Compound  Space group  System  Method  Remark  Result
SrYAl3O7  Cmm2  -  r2SCAN  signs depend on the cell's orientation  electrons' part of the Pockels coefficient (r42) -0.13 pm/V
MnInGaO4  Imma  -  r²SCAN + spin-orbit coupling  -  magnetic anisotropy energy 0.0067 meV per magnetic atom
Y3CoO6  Cmc2_1  -  r²SCAN+U  -  energy above hull 33 meV/atom
TiTa14Cr  Cmmm  -  r²SCAN + spin-orbit coupling  -  magnetic anisotropy constant 0.43 MJ/m³; magnetic anisotropy energy 0.76 meV per magnetic atom
LiBiOS  Pca2_1  -  r²SCAN+rVV10 shifted to the HSE06 gap  -  direct absorption at 589 nm 24 per μm
zirconium orthosilicate (ZrSiO4)  I4_1/amd  defect pair of a La substitutional on Zr and a La substitutional on Zr  HSE06  the host may rearrange around La_Zr–La_Zr(+2); shallow levels aren't counted  highest stable charge 2 e
Rb8AuI4Cl3  R-3m  -  r²SCAN+rVV10  -  field gradient Vzz (Au) -2.98 ×10²¹ V/m²; field gradient's asymmetry (Au) 0.00; quadrupole coupling size (Au) 39.4 MHz; highest NQR line (Au) 19.7 MHz
Ti2Fe2Ir2InGa  P-4m2  -  r2SCAN  -  field gradient Vzz (Ir) -1.56 ×10²¹ V/m²; field gradient's asymmetry (Ir) 0.54; quadrupole coupling size (Ir) 30.7 MHz; highest NQR line (Ir) 16.1 MHz
BiCu2NpO2S2  P4mm  -  r2SCAN  -  nearest neighbours (Bi–O) 2.28 Å; nearest neighbours (Cu–S) 2.35 Å; nearest neighbours (Np–O) 2.38 Å
LaIr5/4H-SiC (0001) Schottky junction  -  -  r²SCAN with HSE06 band edges  this method failed its lab check  electron barrier 2.02 eV; hole barrier 1.12 eV
melt-quenched amorphous Se55Ga29S16  -  -  r2SCAN  -  static dielectric constant 10.171
ordered Mg0.75Cd0.25Te  P-4m2  -  r²SCAN+rVV10 and r²SCAN  -  hole polaron mass 1.0 m_e